DFT results

When AgCu (No. 51) is calculated with PBEsol, the bulk modulus B is 138 GPa.
We ran PBEsol on magnesium selenate (No. 82) and found that its bulk modulus B is 12 GPa.
When BSi2As (No. 122) is calculated with PBEsol, the bulk modulus B is 111 GPa.
We ran MACE-MPA-0 (machine-learned potential) on ZrTa5Pt2 (No. 115) and found that its bulk modulus B is 245 GPa.
When AgCu2AuSn2 (No. 107) is calculated with HSE06, the bulk modulus B is 85 GPa.
We ran PBEsol on iridium trifluoride (No. 167) and found that its bulk modulus B is 64 GPa.
When ordered MgSn0.5Ge0.5O3 (No. 146) is calculated with r2SCAN, the bulk modulus B is 173 GPa.
We ran PBEsol on YCoAl5 (No. 123) and found that its bulk modulus B is 100 GPa.
When RuPd2NiGe2 (No. 115) is calculated with SevenNet-l3i5 (machine-learned potential), the bulk modulus B is 158 GPa.
We ran EAM (force field) on TaCuAl (No. 74) (remark: doubtful: it relaxed to a cell whose proportions differ from the given one's by over 8%) and found that its bulk modulus B is 122 GPa.
We ran PET-OMat-S (machine-learned potential) on AgTeS (No. 1) and found that its bulk modulus B is 24 GPa.
We ran PET-OMAD-S (machine-learned potential) on LaCuAl5 (No. 123) and found that its bulk modulus B is 75 GPa.
When Ti3Ni2PdGe3 (No. 38) is calculated with PET-OMat-S (machine-learned potential), the bulk modulus B is 152 GPa.
When W4Se5STe2 (Cm) is calculated with rVV10, the bulk modulus B is 48 GPa.
When ordered Ta1.5Nb0.5WRu (No. 25) is calculated with PET-OMat-S (machine-learned potential), the bulk modulus B is 241 GPa.
When potassium trifluorostannate(II) (No. 11) is calculated with PET-MAD-S 1.6+D3(BJ) (machine-learned potential), the bulk modulus B is 23 GPa.